First-principles data

We ran PBEsol on HSE06 geometries on a nearest-neighbor F_O–N_O pair in monoclinic HfO2 (charge +1, spin 1/2, on the O site with 3 Hf at a mean 2.08 Å and the O site with 3 Hf at a mean 2.08 Å, about C1 symmetry, nucleus: Hf with 5 O at 2.06 to 2.19 Å, 1 N at 2.10 Å and 1 F at 2.17 Å, 2.1 Å from the atom with the most spin) (remark: this charge is never the stable one; the isotropic part lacks core polarization) and found that its A_iso(¹⁷⁷Hf) is -20.4 MHz and its dipolar ¹⁷⁷Hf hyperfine coupling constant T (A∥ = a_iso + 2T) is 2.67 MHz.
When a V_O center in hafnon (HfSiO4) (charge -1, spin 1/2, about Cs symmetry, nucleus: Hf with 7 O at 2.11 to 2.26 Å, 3.36 Å from the atom with the most spin) is calculated with PBEsol on HSE06 geometries (remark: hardly checked against measurements for such a metal; this charge is never the stable one; the orbital term is left out, and may be large; the isotropic part lacks core polarization), the A_iso(¹⁷⁷Hf) is 70.7 MHz and the dipolar ¹⁷⁷Hf hyperfine coupling constant T (A∥ = a_iso + 2T) is 9.21 MHz.
When a Cu_Hf center in ordered Hf0.5Zr0.5O2 [Pc, monoclinic] (polar orthorhombic phase, Hf and Zr in alternate (001) planes, charge -1, spin 1, about C1 symmetry, nucleus: Hf with 7 O at 2.03 to 2.32 Å, 3.71 Å from the atom with the most spin) is calculated with PBEsol on HSE06 geometries (remark: hardly checked against measurements for such a metal; the isotropic part lacks core polarization), the A_iso(¹⁷⁷Hf) is 2.77 MHz and the dipolar ¹⁷⁷Hf hyperfine coupling constant T (A∥ = a_iso + 2T) is 0.76 MHz.